| Crystal | Symmetry | Theory | Bulk elastic modulus [GPa] |
|---|---|---|---|
| trigonal gadolinium oxycarbodiimide (Gd₂O₂(CN₂)) | No. 164 | r²SCAN | 124 |